First-principles data

crystal; space group; system; theory; remark; result; measured
MgSnN2; Pna21; C on N's site, site 4a at 0.08 0.62 0.38; HSE06 hybrid DFT; -; "(0/-1) charge transition level above the VBM 1.59 eV; (0/-1) charge transition level below the CBM 0.69 eV"; -
AlLiAs2O7; C2; -; r2SCAN meta-GGA; -; "Li root mean square displacement (1D RMSD) at 298 K 0.154 angstrom; Al root mean square displacement (1D RMSD) at 298 K 0.066 angstrom; As root mean square displacement (1D RMSD) at 298 K 0.061 angstrom; O root mean square displacement (1D RMSD) at 298 K 0.088 angstrom"; -
CsAu(NH3); C2/c; -; HSE06 + SOC; -; "intrinsic S at 600 K -19 uV/K; intrinsic S at 900 K -26 uV/K"; -
BaBiF6; P42/mcm; -; r2SCAN meta-GGA; -; electron effective mass 26.00 m_0; -
GaFeMo2N; P4/mmm; -; r2SCAN + SOC; -; "magnetocrystalline anisotropy coefficient -0.099 MJ/m³; anisotropy energy E_ani -0.039 meV per magnetic atom"; -
glassy silicon lanthanum barium oxide (La/(Si+La+Ba) = 0.15, Ba/(Si+La+Ba) = 0.12); -; -; r2SCAN+U with HSE06's shift; a learned potential made the glass; "calculated optical band gap (Tauc) 6.577 eV; real part of the refractive index at 633 nm 1.629"; -
HgCuKCl5; C2/c; -; r2SCAN+U+rVV10; -; "electric field gradient Vzz at Hg -18.4 ×10²¹ V/m²; (Vxx − Vyy)/Vzz at the Hg site 0.39; magnitude of the Hg quadrupole coupling constant 172 MHz; Hg NQR frequency ν_NQR (highest line) 88.1 MHz"; -
zincblende ZnO; -; S dopant on an O site (S_{O}); r2SCAN with HSE06 band edges; further charges may be stable; "(+2/0) charge transition level above the VBM 0.03 eV; (+2/0) charge transition level below the CBM 2.37 eV"; -
ULi7O6; R3; -; r2SCAN+U; -; 50 K vibrational entropy 8 J/(mol K); -
luberoite (Pt5Se4); -; -; PBE0; -; formation enthalpy -0.43 eV atom⁻¹; formation enthalpy -265.4 kJ/mol (298 K)
rhombohedral Bi2Te3; R-3m; p-type conduction; r2SCAN + SOC; The undoped crystal's own electrons and holes change the coefficient by 10 μV/K or more up to 10¹⁹ per cm³ at 300 K, up to 10²⁰ at 600 K and up to 10²⁰ at 900 K, and the second set's often at heavier doping and lower temperature too. Those values hang on the gap, and on giving electrons and holes the same relaxation time. r2SCAN usually makes a gap too narrow. HSE06 gives these bands a gap of 0.09 eV; thermoelectric power at 900 K and a carrier density of 1e+18 cm⁻³ 15 uV/K; -
Fe2Tl2Cl7; Cm; -; HSE06 hybrid DFT; -; "max abs(m) in Fe atomic spheres 3.93 μB; max abs(m) in Cl atomic spheres 0.15 μB"; -
Sc5Ir4Au; P4/mmm; -; r2SCAN meta-GGA; -; "electric field gradient Vzz at Au 6.50 ×10²¹ V/m²; (Vxx − Vyy)/Vzz at the Au site 0.00; magnitude of the Au quadrupole coupling constant 86.0 MHz; Au NQR frequency ν_NQR (highest line) 43.0 MHz"; -
Y3Ba2Si2O8F5; Pba2; conduction-band electrons; r2SCAN + SOC; -; thermoelectric power at room temperature and a carrier density of 1e+21 cm⁻³ 5 uV/K; -
In2C3N6; R-3c; native N interstitial (N_{i}); r2SCAN with HSE06 band edges; further charges may be stable; (+3/+2) charge transition level above the VBM 0.42 eV; -
HfTaP3O12; R3c; temperature: 300 K; r2SCAN meta-GGA; -; "four-phonon share of heat-carrying phonon scattering in per cent 17; coherences' conductivity κC as a percentage of total lattice thermal conductivity 38"; -